First-principles data

optB88-vdW predicts that neutral Ge_Pd (4-fold site) in GaPd2CaGe in P4/nmm (30-atom host supercell, chemical potentials taken from the elemental phases) (remark: doubtful: it includes the strain energy of another functional's geometry) has an E_form of 1.09 eV.